Formula, Space group, Case, Method, Remark, Typical dNN(O–O) [angstrom], Typical separation of O from its nearest N neighbour [angstrom], Typical separation of O from its nearest Ta neighbour [angstrom], Typical dNN(N–N) [angstrom], Typical separation of N from its nearest Ta neighbour [angstrom], Typical dNN(Ta–Ta) [angstrom]
Ta2N, P-3m1, "randomly placed O atoms on N sites, 6.1 per 100 lattice sites, or 18% of the N sites", GGA-PBEsol, "a cell changed shape, which a film might not allow", 2.86, 2.87, 2.20, 2.92, 2.16, 2.81